Calculated properties

Q: What does DFT (LDA) give for CrAl3O6 [R3, no. 146]?
A: The largest local spin magnetic moment μ_spin is 2.991 Bohr magnetons.

Task: estimate the SCAN result for a neutral S interstitial in Al2SeS [P-6m2] (under +1.5% of biaxial strain in the (0001) plane (on the ordered crystal's own axes), 32-atom cell).
Answer: calculated maximum gap around the Fermi energy 1.473 eV and calculated HOMO-LUMO energy gap ΔEHL 1.473 eV

Q: What does DFT-PBE give for a neutral Si-on-Ge antisite defect (SiGe) in SiGe [Pmma, no. 51] (32-atom cell)?
A: The calculated maximum gap around the Fermi energy is 0.432 eV and the calculated HOMO-LUMO energy gap ΔEHL is 0.432 eV.
Experimentally, Si0.5Ge0.5 (alloy, amorphous) has an optical gap of 1.45 eV (film, hydrogenated a-Si,Ge:H, about 50 at.% Ge, glow discharge, Tauc plot).

Task: estimate the DFT-PBEsol result for the (0001) surface of C40 NbSi2 [P6222] (4.4 Å film).
Answer: surface formation energy 2.36 J/m^2

Q: What does PBE+D3(BJ) give for a free-standing 2D crystal of VPtSe2Te2 [Cm, no. 8] (1 layer)?
A: The work function is 4.58 eV.

Q: What does PBE+D3(BJ) give for a free-standing 2D crystal of Bi4Sb2Se9?
A: The conduction band minimum below the vacuum level is 4.90 eV.

Q: What does DFT-r2SCAN give for O incorporated on the N sublattice (O_N) (next to 3 Mo and 3 V) in VTiMo2N4 [P-3m1, no. 164] (6.25% O)?
A: The density of states within about 0.4 eV of the Fermi energy is 0.401 states/eV per atom.

Task: estimate the DFT-r2SCAN result for C incorporated on the N sublattice (CN) (site 3 of 4) in α-silicon nitride (1 in 16) (remark: doubtful: it includes the strain energy of another functional's geometry).
Answer: ΔE_sub 3.72 eV

Task: estimate the DFT-PBE result for orthorhombic indium monosulfide (remark: doubtful: it includes the strain energy of another functional's geometry).
Answer: E_f -0.49 eV per atom
Measurements on it find a formation enthalpy of -0.7157 eV/atom (298.15 K).

Task: estimate the DFT (LDA) result for WMoS2Te2 [Pm, no. 6] (remark: doubtful: it includes the strain energy of another functional's geometry).
Answer: E_f -0.61 eV per atom

Task: estimate the SevenNet-l3i5 (machine-learned potential) result for a neutral Li interstitial in Li4AgF5 [C2/m] (30-atom cell, from the pure elements).
Answer: E_form -0.80 eV

Q: What does DFT (LDA) give for Sn incorporated on the Ge sublattice (SnGe) in Si2CGe [P3m1, no. 156] (1 in 9) (remark: doubtful: it includes the strain energy of another functional's geometry)?
A: The ΔE_sub is 1.49 eV.

Q: What does DFT (LDA) give for Cl substituting for S (site 1 of 5) in Sn3S5Se [P3m1] (1 in 20)?
A: The calculated maximum gap around the Fermi energy is 0.742 eV and the calculated HOMO-LUMO energy gap ΔEHL is 0.000 eV.

Q: What does BLYP give for the (110) surface of lutetium pyrosilicate (Lu2Si2O7) [C2/m, no. 12] (10.7 Å film)?
A: The conduction band minimum below the vacuum level is 2.13 eV.

Q: What does DFT (LDA) give for Au incorporated on the Hg sublattice (AuHg) (next to 3 Se and 1 Te) in Hg2SeTe [P3m1, no. 156] (1 in 18) (remark: doubtful: it includes the strain energy of another functional's geometry)?
A: The ΔE_sub is 0.74 eV.

Q: What does PBE+D3(BJ) give for a neutral In vacancy defect (VIn) in GaInSb2 [P3m1, no. 156] (36-atom cell)?
A: The calculated HOMO-LUMO energy gap ΔEHL is 0.000 eV.